DFT results

Formula; Case; Method; Remark; ΔE_B(O 1s, initial state) with respect to the pristine-film O average [eV]; ΔE_B(O 1s, initial state) with respect to the same site in the defect-free cell [eV]
amorphous In-Ga oxide (In:Ga = 3:1); "O atom (bonded to 4 In; 3.59 Å from the defect) at interstitial H (charge -1; as a hydroxyl; nearest metals In at 2.7 Å, In at 2.7 Å, In at 2.7 Å, In at 2.8 Å and In at 2.9 Å)"; r²SCAN; "not checked against measurements; a learned potential made the glass; it may ionize in a larger cell; metals trap two of the electrons, and in HSE06 such forms are almost never as stable as charge +1; without the cell's charged background, about 0.2 eV higher per unit of positive charge; with the core hole its sign may differ"; -0.13; -0.25